Calculated properties

hybrid DFT (HSE06) run on Ta4Ga2N (space group Pbam), (100) surface, 10.8 Å film finished: work function = 4.41 eV
DFT (r2SCAN) run on Hf2IrPd (space group C2/m), (001) facet, 6.6-Å-thick slab finished: work function = 4.40 eV
HSE12 run on Pt3Se5Te3V (space group P3m1), Bi incorporated on the Pt sublattice (Bi_Pt) (site 3 of 3), 1 out of 9 finished: net μ_spin per cell = 6.009 μ_B, highest spin magnetic moment among all atomic sites = 1.972 μ_B
hybrid DFT (HSE06) run on Sn2ZrF8 (space group C2/m), Bi substituting for Sn, 1 in 6 (remark: doubtful: it includes the strain energy of another functional's geometry) finished: ΔE_sub = 1.58 eV
DFT (r2SCAN) run on AlTi3 (space group I4/mmm), (100) facet, 3.9-Å-thick slab finished: work function = 3.61 eV
hybrid DFT (HSE06) run on Ag6SbSn (space group P4/mmm), In incorporated on the Sn sublattice (InSn), 1 out of 4 (remark: doubtful) finished: ΔE_sub = -0.17 eV
DFT (r2SCAN) run on BaO6SrTi2 (space group P4mm) finished: theoretical energy gap = 2.24 eV [experiment: Ba0.5Sr0.5TiO3 (alloy, Pm-3m): optical gap = 3.96 eV (film)]
DFT (r2SCAN) run on Al2MoN2Zr3 (space group P3m1) finished: density of electronic states g(E) within roughly 0.4 eV on either side of the Fermi level = 0.416 states/eV per atom